Computed values

At the mBEEF level, CoSc₆Se₂ (P6̄2m, hexagonal) shows a density of states within about 0.2 eV of the Fermi level of 1.134 states/eV per atom.
According to BLYP, Sn₄Ir₄MgLi (Pmm2, orthorhombic) (ε_biax = +1.5% in the (001) plane, all other strains zero) has a density of states within about 0.2 eV of the Fermi level of 0.447 states/eV per atom.